Calculated properties

DFT-r2SCAN gives orthorhombic Sr2RhPdIn4 intermetallic (#38) an orbital-resolved DOS at E_F for Sr 4d (eV⁻¹ per Sr atom) of 0.31, an orbital-resolved DOS at E_F for Rh 4d (eV⁻¹ per Rh atom) of 0.54, an orbital-resolved DOS at E_F for Pd 4d (eV⁻¹ per Pd atom) of 0.14, an orbital-resolved DOS at E_F for In 5s (eV⁻¹ per In atom) of 0.055 and an orbital-resolved DOS at E_F for In 5p (eV⁻¹ per In atom) of 0.41.

DFT-r2SCAN predicts that ZrTi2Ni2Pd2As4 (Pm) has an orbital-resolved DOS at E_F for Zr 4d (eV⁻¹ per Zr atom) of 0.31, an orbital-resolved DOS at E_F for Ti 3d (eV⁻¹ per Ti atom) of 0.45, an orbital-resolved DOS at E_F for Ni 3d (eV⁻¹ per Ni atom) of 0.19, an orbital-resolved DOS at E_F for Pd 4d (eV⁻¹ per Pd atom) of 0.079, an orbital-resolved DOS at E_F for As 4s (eV⁻¹ per As atom) of 0.005 and an orbital-resolved DOS at E_F for As 4p (eV⁻¹ per As atom) of 0.066.

DFT-r2SCAN gives cubic TaFe3 intermetallic (#225) an orbital-resolved DOS at E_F for Ta 5d (eV⁻¹ per Ta atom) of 0.58 and an orbital-resolved DOS at E_F for Fe 3d (eV⁻¹ per Fe atom) of 0.41.

DFT-r2SCAN predicts that tetragonal ScMgCu4In2 intermetallic (#123) has an orbital-resolved DOS at E_F for Sc 3d (eV⁻¹ per Sc atom) of 0.74, an orbital-resolved DOS at E_F for Cu 3d (eV⁻¹ per Cu atom) of 0.067, an orbital-resolved DOS at E_F for In 5s (eV⁻¹ per In atom) of 0.029 and an orbital-resolved DOS at E_F for In 5p (eV⁻¹ per In atom) of 0.34.

DFT-r2SCAN gives monoclinic magnesium palladium phosphide MgPdP (#11) an orbital-resolved DOS at E_F for Pd 4d (eV⁻¹ per Pd atom) of 0.42 and an orbital-resolved DOS at E_F for P 3p (eV⁻¹ per P atom) of 0.65.

DFT-r2SCAN gives monoclinic scandium platinum gallium silicide Sc2Pt2Ga3Si (#8) an orbital-resolved DOS at E_F for Sc 3d (eV⁻¹ per Sc atom) of 0.48, an orbital-resolved DOS at E_F for Pt 5d (eV⁻¹ per Pt atom) of 0.12, an orbital-resolved DOS at E_F for Ga 4s (eV⁻¹ per Ga atom) of 0.012, an orbital-resolved DOS at E_F for Ga 4p (eV⁻¹ per Ga atom) of 0.15 and an orbital-resolved DOS at E_F for Si 3p (eV⁻¹ per Si atom) of 0.12.

DFT-r2SCAN predicts that LaSc2Co (P4/mmm) has an orbital-resolved DOS at E_F for La 5d (eV⁻¹ per La atom) of 1.49, an orbital-resolved DOS at E_F for La 4f (eV⁻¹ per La atom) of 0.17, an orbital-resolved DOS at E_F for Sc 3d (eV⁻¹ per Sc atom) of 0.56 and an orbital-resolved DOS at E_F for Co 3d (eV⁻¹ per Co atom) of 0.15.

DFT-r2SCAN predicts that orthorhombic barium calcium platinum silicide BaCaPtSi3 (#69) has an orbital-resolved DOS at E_F for Ba 5d (eV⁻¹ per Ba atom) of 0.43, an orbital-resolved DOS at E_F for Ca 3d (eV⁻¹ per Ca atom) of 0.22, an orbital-resolved DOS at E_F for Pt 5d (eV⁻¹ per Pt atom) of 0.25 and an orbital-resolved DOS at E_F for Si 3p (eV⁻¹ per Si atom) of 0.39.